Formula	Space group	Method	Volume [Å³/atom]
Ta-Nb-V compound TaNbV3	Cm, No. 8	PET-MAD-S 1.6 (machine-learned potential)	16
Zr-Ti-Cu compound ZrTiCu	P4/mmm, No. 123	r²SCAN	17